First-principles data

BaTh(PO4)2 (C2, No. 5) / r2SCAN / CBM effective mass 18.00 m0
SrHf4(AsO4)6 (R-3) / r2SCAN / CBM effective mass 0.60 m0
Sr2MgP2 (Ibam, No. 72) / r²SCAN+rVV10 / CBM effective mass 0.43 m0
RbScVCl6 (P-31c, No. 163) / r²SCAN+U+rVV10 / CBM effective mass 28.00 m0
Ca10Al6Si13N30 (P1, No. 1) / r2SCAN / CBM effective mass 1.60 m0
Na2Pb(BO3)2 (R-3, No. 148) / r2SCAN / CBM effective mass 0.68 m0
Rb2PtClF3 (Amm2, No. 38) / r2SCAN / CBM effective mass 1.90 m0
BaMgHgCl6 (P312) / r²SCAN+rVV10 / CBM effective mass 0.84 m0